Calculated properties

HSE06 predicts that C on O's site next to Ti on Ga's site in β-Ga2O3 [C2/m] (charge 0, spin 1/2, on the Ga site with 6 O at a mean 2.00 Å and the O site with 3 Ga at a mean 1.87 Å, about Cs symmetry, nucleus: C with 2 Ga at 1.89 Å and 1 Ti at 1.91 Å, part of the defect and with the most spin) (remark: this charge is never the stable one) has an isotropic ¹³C hyperfine coupling a of 63.7 MHz, an axial ¹³C hyperfine coupling b (A∥ = a + 2b) of 57.6 MHz, a net spin on the atom (in its Voronoi cell) of 0.692 electrons, a net s spin on the atom (in its PAW sphere) of 0.021 electrons and a net p spin on the atom (in its PAW sphere) of 0.333 electrons. r2SCAN+rVV10 gives the ligand transfer F* + TiCl4 → Cl* + TiFCl3, which hands Cl to a top Zr atom (originally bonded to 6 F; already with 2 Cl in place of as many F) on β-ZrF4(100) (1.54 nm² cell) (remark: not checked against measurements; other bonds change too) a reaction energy (from the separated reactants to the separated products) of 0.21 eV, a reaction energy (from the separated reactants to the adsorbed products, before desorption) of -0.93 eV and a desorption energy of the gaseous product of 1.14 eV. PBEsol on HSE06 geometries predicts that a substitutional sulfur dopant (SC) in cubic diamond (carbon) (charge -1, spin 1/2, about C2v symmetry, nucleus: C with 3 C at 1.52 to 1.53 Å and 1 S at 1.79 Å, 1.79 Å from the atom with the most spin, mean of 2 alike) (remark: probably depends on the cell's size) has an isotropic ¹³C hyperfine coupling a of 138 MHz, an axial ¹³C hyperfine coupling b (A∥ = a + 2b) of 6.27 MHz and a net spin on the atom (in its Voronoi cell) of 0.072 electrons. HSE06-D3//r2SCAN+rVV10 gives HBr adsorption on fluorinated bixbyite Y₂O₃(111), F coverage 9.3 nm⁻² (coverage 0.52 per nm², reacted: split into Br (on Y) and H (on O), 1 Br-H bond opened) (remark: not checked against measurements; one of several forms of this termination; other products may be lower) a reactive adsorption energy from the gas (negative if exothermic) of -1.86 eV.